First-principles data

CdTe in F-43m, coherent twin boundary on (111), a rotation twin, with 2×10²⁰ free electrons per cm³
functional: LDA on r2SCAN geometries
remark: not checked against measurements
fault energy per unit area: 8.0 mJ/m²

SZn in F-43m, no. 216, antiphase boundary with (110) as its boundary plane, translated parallel to the fault from the ideal position, stretched 3% perpendicular to it at constant stress, mechanical work included
functional: r²SCAN
remark: not checked against measurements
fault energy per unit area: 2483 mJ/m²

AsIn in P6₃mc, no. 186, Holt IDB on the (10-10) plane, with an in-plane translation away from the ideal structure
functional: LDA on r2SCAN geometries
remark: not checked against measurements
fault energy per unit area: 358 mJ/m²

Al in Fm-3m, no. 225, (111) coherent twin boundary, 2% biaxial tensile strain in the plane
functional: RPBE on r2SCAN geometries
remark: not checked against measurements
fault energy per unit area: 56.6 mJ/m²

GaSb in F-43m, no. 216, (111) coherent twin boundary, rotation twin, p = 2×10²⁰ cm⁻³
functional: HSE06 on r2SCAN geometries
remark: not checked against measurements; the cell has little or no gap
fault energy per unit area: 19.6 mJ/m²

AlRu in Pm-3m, no. 221, antiphase boundary with (110) as its boundary plane, displacement vector 1/2[1-11], after lateral displacement from the ideal structure
functional: r²SCAN
remark: this method missed its lab check
fault energy per unit area: 610 mJ/m²

(111) intrinsic stacking fault in a random fcc Cu₀.₇₅Ni₀.₂₅ alloy, in the absence of segregation
functional: r²SCAN
remark: this method missed its lab check; a lower, probably false magnetic state was set aside
stacking fault energy (SFE): 75.8 mJ/m²

ISF in ZnSe₀.₅Te₀.₅ (zinc blende, random alloy, (111) fault plane), in the absence of segregation
functional: HSE06 on r2SCAN geometries
remark: the same calculation in r2SCAN missed its lab check
stacking fault energy (SFE): 15.0 mJ/m²

OZn in P6₃mc, no. 186, cubic stacking band of 4 layers on (0001), both interfaces combined
functional: HSE06 on r2SCAN geometries
remark: not checked against measurements
fault energy per unit area: 163 mJ/m²

Sc in P6₃/mmc, no. 194, (10-12) coherent twin boundary
functional: LDA on r2SCAN geometries
remark: not checked against measurements
fault energy per unit area: 169 mJ/m²

BAs in F-43m, antiphase boundary on (112), mean of two inequivalent boundaries
functional: PBEsol on r2SCAN geometries
remark: not checked against measurements
fault energy per unit area: 691 mJ/m²

GaP in F-43m, no. 216, antiphase boundary with (110) as its boundary plane, after in-plane rigid-body translation from the ideal structure, 3% compressive strain normal to the plane, including work against the constant stress
functional: r²SCAN
remark: not checked against measurements
fault energy per unit area: 590 mJ/m²

AlAs in F-43m, no. 216, (111) coherent twin boundary, twinned by rotation, polarity preserved
functional: PBEsol on r2SCAN geometries
remark: not checked against measurements
fault energy per unit area: 7.1 mJ/m²

GaN in P63mc, inversion domain boundary of the type IDB* on (11-20)
functional: HSE06 on r2SCAN geometries
remark: not checked against measurements
fault energy per unit area: 359 mJ/m²

Pt in Fm-3m, no. 225, (111) intrinsic stacking fault, 2% in-plane biaxial compression
functional: RPBE on r2SCAN geometries
remark: not checked against measurements
fault energy per unit area: 207 mJ/m²

CSi in P6₃mc, no. 186, single Shockley fault with Zhdanov notation (4,2) on (0001), 6H polytype, Zhdanov stacking sequence running towards the silicon face, with the in-plane lattice under 2% biaxial compression
functional: LDA on r2SCAN geometries
remark: not checked against measurements
fault energy per unit area: 3.2 mJ/m²